DFT results

Crystal; Symmetry; Case; Method; Remark; Result; measured
MgSO4; Cmcm; -; r2SCAN; -; "lattice thermal conductivity along a at 300 K by the Boltzmann equation in r2SCAN 12.66 W/(m K); lattice thermal conductivity along b at 300 K by the Boltzmann equation in r2SCAN 7.89 W/(m K); lattice thermal conductivity along c at 300 K by the Boltzmann equation in r2SCAN 7.13 W/(m K); free path beyond which half of the heat is carried at 300 K by the Boltzmann equation in r2SCAN 18.9 nm; mean lattice thermal conductivity with one isotope of each element at 300 K by the Boltzmann equation in r2SCAN 9.36 W/(m K); share of the heat-carrying phonons' scattering that is by four-phonon collisions at 300 K by the Boltzmann equation in r2SCAN 9.8 %"; -
Ag2GeSeS2; Cmc21; -; HSE06+D3; -; "calculated least direct gap 1.59 eV; calculated band gap with spin-orbit coupling 1.58 eV; density 5.27 g/cm³; energy above competing phases 20 meV/atom"; -
Ga2Te3; Cc; -; PBEsol; -; net moment 0.00 μB per atom; -
AgPtS3Sb; P212121; -; r2SCAN+rVV10; -; bulk modulus 45 GPa; -
BO3Tm; Ama2; -; DD-r2SCANH; 4f levels left out; calculated band gap 7.92 eV; -
epsilon-Au3In; -; -; PBEsol; -; bulk modulus 142 GPa; -
Mn2O6Ti; P-31m; -; r2SCAN; -; "largest atomic moment 2.41 μB; magnetisation 0.00 T; lead of parallel spins over the best other order -20 meV per magnetic atom"; -
CrKS4Sn; Pm; -; HSE06; -; calculated band gap 2.03 eV; -
bixbyite La2O3; -; -; the Bethe-Salpeter equation for an X-ray absorption spectrum (on r2SCAN's bands); -; cross-section at the first peak of the O K edge by the Bethe-Salpeter equation 1.76 Mb; -
half-Heusler MgPdSb; -; -; the bands' velocities (r2SCAN, with PBEsol's spin-orbit correction); -; plasma energy in r2SCAN 6.05 eV; -
AuEr2Pt; Pmc21; -; r2SCAN; -; "density 13.70 g/cm³; energy above competing phases 6 meV/atom; states at Fermi level 0.49 per eV per atom"; -
CdInSbTe; R3m; -; r2SCAN; -; "lattice thermal conductivity in its best direction at 300 K by the Boltzmann equation in r2SCAN 6.08 W/(m K); rise in the lattice thermal conductivity in r2SCAN at 300 K with one isotope of each element 1.09 %"; -
AsAuS; Pca21; -; rev-vdW-DF2; -; net moment 0.00 μB per atom; -
Bi2MgO4; C2/m; -; HSE06; -; calculated least direct gap 3.74 eV; -
AlNi4Zr5; P4/m; (211)-oriented surface, nonmagnetic calculation; r2SCAN; -; work function 3.92 eV; -
wurtz-stannite Ag2CdS4Si; -; -; r2SCAN+rVV10; -; volume 21.9 Å³ per atom; -
Ta5Mo3; P4/mmm; -; r2SCAN; -; "density 14.60 g/cm³; energy above competing phases -1 meV/atom; cohesive energy 7.21 eV/atom; states at Fermi level 0.88 per eV per atom"; -
Sr4ZrO6; R-3c; temperature: 300, mass of: Zr, mass: 178.5; Boltzmann equation in the hybrid HSE06, with Zr's mass set to 178.5; -; "share of the lattice thermal conductivity that is tunnelling between modes at 300 K by the Boltzmann equation in HSE06, with one element's mass changed 19.04 %; share of the heat-carrying phonons' scattering that is by four-phonon collisions at 300 K by the Boltzmann equation in HSE06, with one element's mass changed 10.6 %; free path beyond which half of the heat is carried at 300 K by the Boltzmann equation in HSE06, with one element's mass changed 15.1 nm; lattice thermal conductivity along a at 300 K by the Boltzmann equation in HSE06, with one element's mass changed 2.11 W/(m K); lattice thermal conductivity along b at 300 K by the Boltzmann equation in HSE06, with one element's mass changed 2.11 W/(m K); lattice thermal conductivity along c at 300 K by the Boltzmann equation in HSE06, with one element's mass changed 3.23 W/(m K)"; -
Ca2GeO4; P21/c; -; Boltzmann equation in r2SCAN; -; "share of the lattice thermal conductivity that is tunnelling between modes at 300 K by the Boltzmann equation in r2SCAN 33.27 %; ratio of the best direction's lattice thermal conductivity to the worst's at 300 K by the Boltzmann equation in r2SCAN 1.24; lattice thermal conductivity in r2SCAN at 300 K in the worst direction 2.03 W/(m K); mean width of the phonons, as a share of their frequency, at 300 K by the Boltzmann equation in r2SCAN 3.83 %; mean lattice thermal conductivity at 300 K by the Boltzmann equation in r2SCAN 2.24 W/(m K)"; Ca2GeO4 (cunyite, Pnma): thermal conductivity 0.03 W/(cm K) (298 K, Cr4+-doped laser crystal)
β-InSe; -; -; DD-RSH-CAM with spin-orbit coupling; -; calculated excess of the least direct gap over the band gap by DD-RSH-CAM 0.00 eV; -
Sc4Cr2O9; P-3c1; -; r2SCAN; -; "shear modulus 93 GPa; Young's modulus 241 GPa"; -
La4Al3O10; I4/mmm; (114) surface; PBEsol; -; work function 3.18 eV; -
BaZnSbF; P4/nmm; -; r2SCAN+rVV10, quasi-harmonic to first order; -; "mean linear thermal expansion from 300 to 1000 K by r2SCAN 16.3 10⁻⁶/K; thermal pressure coefficient at 300 K by r2SCAN 2.22 MPa/K; mean Grüneisen parameter at 300 K by r2SCAN 1.33; mean linear thermal expansion at 300 K by r2SCAN 15.8 10⁻⁶/K"; -
CaAl12O19; P63/mmc; -; r2SCAN0, of the electrons alone, at long wavelengths; -; "birefringence 0.005; refractive index 1.710"; refractive index 1.7 (single crystal, approximate, 1-2% Nd)